Simulation summary

Within HSE06 hybrid DFT, the hydrogen-titanium pair (H_i–Ti_Si) in beta-silicon nitride (charge 0, spin 1/2, about Cs symmetry, nucleus: N with 2 Si at 1.67 Å and 1 Ti at 1.91 Å, 1.91 Å from the atom with the most spin) is found to have a ¹⁴N isotropic hyperfine coupling constant of -4.86 MHz, a ¹⁴N anisotropic hyperfine constant b (A∥ = a + 2b) of 1.03 MHz, a ¹⁴N nuclear quadrupole coupling constant of 1.19 MHz, a η_Q of 0.02, a net unpaired spin inside the atomic Voronoi polyhedron of 0.022 electrons and an atomic s spin population ρ_s (PAW sphere) of -0.002 electrons.